PBEsol run on rhombohedral Bi2FeAlO6 in R-3, Cd-on-Fe substitution (Cd_Fe), 1 in 4 (remark: not the ground state) finished: total spin magnetic moment of the cell = 14 μ_B, largest atomic spin magnetic moment = 3.590 μ_B
MS1 run on pyrochlore lanthanum stannate, substitutional rhenium impurity at the tin site, 1 out of 8 finished: total spin magnetic moment of the cell = 3.001 μ_B, largest atomic spin magnetic moment = 2.439 μ_B
r2SCAN run on orthorhombic Ac2FeN3 in Immm, P-on-N substitution (P_N) (next to 2 Fe), 1 in 18 (remark: doubtful: the moment doesn't fit the electron count, so bands are partly filled on this k-mesh) finished: total spin magnetic moment of the cell = 1.107 μ_B, largest atomic spin magnetic moment = 2.998 μ_B
r2SCAN run on trigonal NaCaYF6 in P3, neutral H in an interstitial position (H_i), 27-atom cell finished: total spin magnetic moment of the cell = 1 μ_B, largest atomic spin magnetic moment = 0.270 μ_B
PBEsol run on sillimanite (Al2SiO5), Ge-on-Al substitution (Ge_Al) (6-fold site), 1 in 8 (remark: doubtful) finished: total spin magnetic moment of the cell = 0.500 μ_B, largest atomic spin magnetic moment = 0.140 μ_B
LDA run on triclinic Cs3MnO3 in P1, neutral Cs vacancy defect (v_Cs) (5-fold site), 28-atom cell finished: total spin magnetic moment of the cell = 1 μ_B, largest atomic spin magnetic moment = 3.612 μ_B
PBEsol run on CaIrO3-type MnGeO3, neutral Ge vacancy defect (v_Ge), 30-atom cell (remark: not the ground state) finished: total spin magnetic moment of the cell = 26 μ_B, largest atomic spin magnetic moment = 4.444 μ_B
LDA run on orthorhombic LaGaO3 in Pnma, Se substituting for Ga, 1 in 8 finished: total spin magnetic moment of the cell = 1 μ_B, largest atomic spin magnetic moment = 0.603 μ_B
r2SCAN run on tetragonal NaBa2O6I in I4/mmm, F-on-O substitution (F_O), 1 in 18 finished: total spin magnetic moment of the cell = 1.001 μ_B, largest atomic spin magnetic moment = 0.192 μ_B
PBEsol run on trigonal In2GaPAs2 in P3m1, neutral Ga vacancy defect (v_Ga) (next to 3 As and 1 P), 48-atom cell (remark: doubtful) finished: total spin magnetic moment of the cell = 0.347 μ_B, largest atomic spin magnetic moment = 0.064 μ_B
r2SCAN+rVV10 run on W3S4Te2 in Cm, Bi substituting for Te (site 1 of 2), 1 in 6 finished: total spin magnetic moment of the cell = 1 μ_B, largest atomic spin magnetic moment = 0.187 μ_B
LDA run on AuAgF5 in C2/c, Cd substituting for Ag, 1 in 4 (remark: doubtful: a missing or small moment may come from starting with too little spin, or none) finished: total spin magnetic moment of the cell = 0.000 μ_B, largest atomic spin magnetic moment = 0.000 μ_B